First-principles data

Task: estimate the rev-vdW-DF2 result for HCOOH* → COOH* + H* on Mo(110) already carrying 2.7 × 10¹⁴ N(CH3)2/cm² (lateral cell area: 1.12 nm²) (remark: this method missed its lab check on clean surfaces' barriers; any barrier to entering the layer is left out).
Answer: TS energy vs. gas-phase reactant -1.26 eV

Q: What does RPBE//rev-vdW-DF2 give for the reaction SiH3Cl* → SiH2Cl* + H* on Si-terminated NiSi2(111) precovered with 1.7 PF3 per nm² (1.15 nm² cell)?
A: The TS energy vs. gas-phase reactant is 0.92 eV and the coverage-induced shift of the transition-state energy from its clean-surface value, both relative to the gas phase is 0.15 eV.

Q: What does r2SCAN+rVV10//rev-vdW-DF2 give for the reaction IrCp(CO)2* → Ir(cyclo[CCHCHCHCH])(CO)2* + H* on Ir(211) precovered with 7.7 O per nm² (lateral cell area: 1.82 nm²) (remark: the same calculation in rev-vdW-DF2 missed its lab check on clean surfaces' barriers; further bonds break past the saddle)?
A: The TS energy vs. gas-phase reactant is -2.29 eV and the coverage-induced shift of the transition-state energy from its clean-surface value, both relative to the gas phase is 2.53 eV.

Q: What does rev-vdW-DF2 give for HCHO* → HCO* + H* on Ru(0001) already carrying 2.0 × 10¹⁴ CH2CHCHCH2/cm² (lateral cell area: 1.02 nm²) (remark: this method missed its lab check on clean surfaces' barriers; any barrier to entering the layer is left out)?
A: The TS energy vs. gas-phase reactant is -1.27 eV.